Calculated properties

According to optB88-vdW, CoAg (space group P3m1) (-1.5% biaxial strain in the (0001) plane, other dimensions held) has a density of states within about 0.2 eV of the Fermi level of 0.602 states/eV per atom, a mean Fermi velocity of 4.625 10⁵ m/s, a spin polarisation near the Fermi level of -50.01 % and a largest spin moment on one atom of 1.647 μB. According to PW91, BaCaRu2O6 (space group Imm2) (on the lattice of BaSrRu2O6) has a density of states within about 0.2 eV of the Fermi level of 0.440 states/eV per atom, a spin polarisation near the Fermi level of -31.74 % and a largest spin moment on one atom of 1.242 μB. At the DFT-PBE level, PdAuAl4 (space group R-3m) (at 7.5 GPa) shows a density of states within about 0.2 eV of the Fermi level of 0.333 states/eV per atom. At the DFT-PBE level, BaMnPbBi (space group Imm2) shows a density of states within about 0.2 eV of the Fermi level of 0.642 states/eV per atom, a spin polarisation near the Fermi level of -0.46 % and a largest spin moment on one atom of 3.824 μB. According to revPBE, Re3Co3Pt2 (space group P-6m2) has a density of states within about 0.2 eV of the Fermi level of 0.972 states/eV per atom, a spin polarisation near the Fermi level of -13.62 % and a largest spin moment on one atom of 1.036 μB. According to DFT (r2SCAN), Hf2VC3 (space group I4/mmm) has a density of states within about 0.2 eV of the Fermi level of 0.344 states/eV per atom. At the DFT (r2SCAN) level, MnFePtNi (space group Cmmm) (at 3 GPa) shows a density of states within about 0.2 eV of the Fermi level of 0.752 states/eV per atom, a spin polarisation near the Fermi level of -5.99 % and a largest spin moment on one atom of 2.975 μB. According to DFT-PBE, ilmenite TiFeO3 (space group R-3) has a density of states within about 0.2 eV of the Fermi level of 0.449 states/eV per atom, a spin polarisation near the Fermi level of -100 % and a largest spin moment on one atom of 3.576 μB. Experiment gives it an ordered moment of 4 μB (ilmenite, for Fe). According to LDA+SOC, Mo2NbN3 (space group P-6) has a density of states within about 0.2 eV of the Fermi level of 0.800 states/eV per atom. At the DFT (LDA) level, Ru7Co (space group Pmmm) (+2.4% biaxial strain in the (001) plane) shows a density of states within about 0.2 eV of the Fermi level of 1.290 states/eV per atom, a spin polarisation near the Fermi level of -3.75 % and a largest spin moment on one atom of 0.828 μB. According to DFT-PBE, Cu2In2SnSb (space group P-4m2) (+4.5% biaxial strain in the (001) plane, other dimensions held) has a density of states within about 0.2 eV of the Fermi level of 0.363 states/eV per atom. At the DFT (r2SCAN) level, TaNbMo3 (space group R3m) (+1.2% uniaxial strain along [1-100]) shows a density of states within about 0.2 eV of the Fermi level of 0.478 states/eV per atom, an energy relative to the unstrained cell of 1.612 meV/atom and a uniaxial stress, positive in tension of 2.754 GPa. At the DFT (LDA) level, ZrSnSe3Te (space group P3m1) shows a density of states within about 0.2 eV of the Fermi level of 0.159 states/eV per atom. At the optB88-vdW level, NbWS4 (space group Cm) (-3% uniaxial strain along [010]) shows a density of states within about 0.2 eV of the Fermi level of 0.520 states/eV per atom, an energy relative to the unstrained cell of 11.09 meV/atom and a uniaxial stress, positive in tension of -6.335 GPa. At the DFT-PBE level, CaPd2Si2 (space group I4/mmm) (at 6 GPa) shows a density of states within about 0.2 eV of the Fermi level of 0.521 states/eV per atom. At the RPBE level, Zr2VRu3Si3 (space group Amm2) (+5.4% shear strain between [100] and [010]) shows a density of states within about 0.2 eV of the Fermi level of 0.615 states/eV per atom, a spin polarisation near the Fermi level of 24.51 % and a largest spin moment on one atom of 1.079 μB.